Formula	Symmetry	System	Method	Remark	Result
(110) Ga4V surface	Im-3m	another cut	DFT (r2SCAN)	-	surface energy σ 1.1 J m-2
NOTa	C2/m	-	r²SCAN+rVV10	-	total magnetic moment per atom 0.0 μB/atom
AcN5Th3	R3m	-	DFT (r2SCAN)	-	enthalpy of formation -1.6 eV atom⁻¹
Ac3InIr	Pm-3m	-	r²SCAN+rVV10	-	crystal density 8.62 g/cc; energy above the convex hull of competing phases 131 meV atom⁻¹; cohesive energy per atom 4.81 eV atom⁻¹; DOS at EF 0.89 per eV per atom
H3C–Si–O–Si(NH)–OH dimers at +0.5% strain	-	-	DFT (PBE)	-	strain and steric energy 0.81 eV per dimer; ionization energy 3.56 eV
diamond (C), doped with 10^19 cm⁻³ B, grown at 1100 °C with 10^−1 bar of hydrogen, annealed at 600 °C	-	-	VASP (PBEsol)	hydrogen from H2 or its compound with the anion, whichever gives it the lower chemical potential; in holes, at the solubility limit	log10 of the doping limit per cubic centimeter 18.28
Ca2CuSi	Amm2	-	DFT (r2SCAN)	-	enthalpy of formation -0.4 eV atom⁻¹
Ba4Cl2O3	P-3m1	-	hybrid DFT (HSE06)	-	calculated minimum direct energy gap 2.68 eV
Bi2Nb3Rh2	I4/mmm	-	r²SCAN+rVV10	-	volume per atom 21 Å3/atom
IrOs3Zr2	P6_3/mmc	species: O2	DFT (r2SCAN)	-	exothermicity of the O2 uptake reaction 9.95 eV per molecule; first-step O2 uptake by mass 3.4 %
F7Ga2Na	P1	-	DFT (r2SCAN)	-	enthalpy of formation -2.9 eV atom⁻¹
Ga3InSb4 strained by −2%	-	-	DFT (PBEsol)	-	energy above the parent binary compounds 13.3 meV atom⁻¹
IrLuSi	Pnma	-	DFT (r2SCAN)	-	calculated E_gap 0.0 eV
As4NaTh3	R-3m	-	DFT (r2SCAN)	-	calculated E_gap 0.0 eV
LiNNi	Pmma	-	r²SCAN+rVV10	-	volume per atom 11 Å3/atom
LiN3Si2	Cmc2_1	-	DFT (r2SCAN)	-	total magnetic moment per atom 0.0 μB/atom
Ga2NpSi	Cmcm	-	DFT (r2SCAN)	-	crystal density 8.93 g/cc; cohesive energy per atom 4.11 eV atom⁻¹; DOS at EF 0.393 per eV per atom
HfN on 2.2 nm HfO2 and 0.7 nm SiO2, oxygen plane with 3 N	-	-	DFT (PBEsol)	-	work of separation per unit area 8.56 J m-2
As4ClKO6	Fmm2	-	vdW-DF3-opt2	-	total magnetic moment per atom 0.0 μB/atom
Ta2In2C	R-3m	-	DFT (r2SCAN)	-	crystal density 11.70 g/cc; cohesive energy per atom 5.98 eV atom⁻¹; DOS at EF 0.421 per eV per atom
Ca in 10 nm of Ga25In11N36	-	-	VASP (PBE+U)	-	defect level (VBM = 0) 0.4759 eV; log10(τ_SRH) -3.90 s; log₁₀ η_IQE (J = 10 A/cm²) 1.92 %
(100) rock salt SZr surface	Fm-3m	-	r²SCAN+rVV10	-	WF 3.3 eV
(100) Br2OTi surface	C2	-	r²SCAN+rVV10	-	surface energy σ 0.2 J m-2
B(iPr)(N(C)CC(F)(F)F)2, 450 °C	-	-	B3LYP-D3(BJ) saddle energies with OrbMol vibrations in transition-state theory and a hole-coating simulation	-	log₁₀ of the saturation dose for coating the hole, in Pa·s 8.50; log10 of the fractional coverage θ on the less reactive surface -2.70